First-principles data

With r2SCAN+rVV10//rev-vdW-DF2, we obtain for the sublimation 1/3 Ga3(C6H14Sb)3(Me)6(s) → GaC8H20Sb(g) (C6H14Sb has SMILES C[CH](C)[Sb-][CH](C)C) (molecular crystal, space group P21/c, 4 formula units per primitive cell) (remark: the same calculation in rev-vdW-DF2 missed its lab check on differences between like compounds) a static-lattice sublimation energy of 150.9 kJ/mol and an enthalpy of sublimation at 298 K, estimated as the static sublimation energy minus 2RT of 146.0 kJ/mol.